monoclinic ZrO2 [P21/c, no. 14], Sc–vacancy defect pair (ScZr–VO), charge-state-specific ground-state geometry
functional: DFT-HSE06
remark: not checked against measurements
relaxation volume in charge state 0: -1.8 Å3

Al-doped Σ5 (310)[001] symmetric tilt grain boundary in bcc W, taking the place of tungsten atoms, 1.26 solute atoms per square nanometre
functional: PBEsol + Landauer transport
remark: the same calculation in r2SCAN missed its lab check on pure metals' clean boundaries; may not be converged
solute-induced increase in specific grain boundary resistance: 0.15 fΩ m²
RA product: 1.18 fΩ m²
average probability of electron reflection: 52.8 %
Landauer G/A: 0.4487 ×10¹⁵ S/m²

Pt atom inserted into amorphous Ta50C25N25, geometry-optimized from the largest cavities, site average
functional: RPBE on r2SCAN geometries
remark: the same calculation in r2SCAN missed its lab check; a learned potential made the glass; other atoms move most in some hops; the glass settled further at some sites; an estimate, as the glass settled further at some sites; single hops understate the barrier to diffusion
solution energy at the transition state of the lowest-barrier hop (bulk Pt reference): 1.86 eV

P21/c monoclinic phase of Hf0.5Zr0.5O2 with Al dopants on 12.5% of cation sites and Mo co-dopants on 6.25%, stress-free, Hf13Zr13Al4Mo2O64 SQS supercell, one configuration
functional: HSE06 on r2SCAN+rVV10 geometries
remark: not checked against measurements
energy relative to the polar o-phase (Pca2_1): -73.2 meV per formula unit

Si2H6* → 2 SiH3* at the Co/Si-terminated CoSi(100) surface covered beforehand by 3.4 CO per square nanometre, 1.17 nm² of surface per periodic cell
functional: r2SCAN+rVV10//rev-vdW-DF2
remark: the same calculation in rev-vdW-DF2 missed its lab check on clean surfaces' barriers; it may split as it lands; the slab's lower magnetic state isn't used
ETS − EIS, with the adsorbed reactant as initial state: 0.51 eV

zinc-blende GaP [F-43m], interstitial H, charge +1, C3v symmetry, local vibrational mode: the 3rd highest of 4, 2-fold degenerate, in a phonon gap
functional: DFT-r2SCAN
remark: less sure, as it changed much with one k-point
fractional contribution of the defect's hydrogen atom to the kinetic energy of the mode: 0.30
fractional contribution to the mode kinetic energy from a P neighbour 1.42 Å away from the H of the defect: 0.16
fraction of the mode's kinetic energy on a nearby P atom (largest contribution among 3 such atoms): 0.08
fraction of the mode's kinetic energy on a nearby P atom (2nd largest contribution among 3 such atoms): 0.06
mode kinetic energy fraction on the 3rd-largest contributor of 3 nearby P atoms: 0.06
kinetic energy distribution (KED) fraction for one gallium atom in the vicinity of the defect: 0.04

HfZrO4 [P21], interstitial Li, an ordered alloy, with the pure elements as reservoirs
functional: DFT-HSE06
remark: a lower state may be missing; not checked against measurements
defect formation enthalpy with the Fermi energy at midgap: -0.55 eV
thermodynamically stable charge state at EF = E_VBM + Eg/2: 1 e
E_form at the VBM (q = +1): -3.42 eV
E_form at the VBM (q = 0): 1.69 eV

reaction Ru(hfac)2(CO)2* → Ru(hfac)2(CO)* + CO* on Ru(0001) precovered with 5.0 H per nm², 1.59 nm² cell, hfac: hexafluoroacetylacetonate
functional: harmonic transition-state theory on optB88-vdW//rev-vdW-DF2
remark: the same calculation in rev-vdW-DF2 missed its lab check on clean surfaces' barriers; the search may have missed a lower arrangement of the layer; may be too fast, as any rise to the separated fragments isn't counted
log10(kf/s⁻¹) at 200 °C: 10.3
log10(kf/s⁻¹) at 300 °C: 10.8
log10(kf/s⁻¹) at 400 °C: 11.3